Simulation summary

We ran scalar-relativistic CCSD(T) on an isolated system of one neutral phosphorus atom and one neutral ruthenium atom (lowest-energy state found, classical scattering from the repulsive branch, as a function of c.m. collision energy) (remark: not checked against measurements) and found that its σMT(E = 100 eV) is 3.64 Å², its σMT(E = 300 eV) is 2.29 Å², its σMT(E = 1000 eV) is 1.16 Å² and its σMT(E = 3000 eV) is 0.561 Å².

When a system of two uncharged H atoms in free space (lowest-energy state found, classical scattering from the repulsive branch, as a function of c.m. collision energy) is calculated with scalar-relativistic ωB97M-V (remark: not checked against measurements), the σMT(E = 100 eV) is 0.0534 Å².

We ran scalar-relativistic CCSD(T) on an isolated system of one neutral lithium atom and one neutral magnesium atom (lowest-energy state found, classical scattering from the repulsive branch, as a function of c.m. collision energy) (remark: not checked against measurements) and found that its σMT(E = 100 eV) is 1.31 Å², its σMT(E = 300 eV) is 0.594 Å², its σMT(E = 1000 eV) is 0.184 Å² and its σMT(E = 3000 eV) is 0.0557 Å².

When an isolated system of one neutral silicon atom and one neutral rubidium atom (lowest-energy state found, classical scattering from the repulsive branch, as a function of c.m. collision energy) is calculated with scalar-relativistic ωB97M-V (remark: not checked against measurements), the σMT(E = 100 eV) is 4.00 Å², the σMT(E = 300 eV) is 2.22 Å², the σMT(E = 1000 eV) is 1.06 Å² and the σMT(E = 3000 eV) is 0.490 Å².